Calculated properties

## orthorhombic C4H6O2 in Fdd2
rVV10 results
electron effective mass: 1.67 m₀